DFT results

r²SCAN+rVV10 gives AuRh7 (Fm-3m, No. 225) (+1.2% uniaxial strain along [110]) a computed band gap Eg of 0.00 eV. rev-vdW-DF2 gives TaSn3S8 (P-3m1, No. 164) (-1% biaxial strain in the (0001) plane) a computed band gap Eg of 0.00 eV. SOGGA gives Cr2Co3Ir3 (Fmmm, No. 69) (+1.5% uniaxial strain along [100]) (remark: doubtful) a computed band gap Eg of 0.00 eV. HSEsol+SOC predicts that SnZn4S3Se2 (Imm2, No. 44) has a computed band gap Eg of 1.24 eV.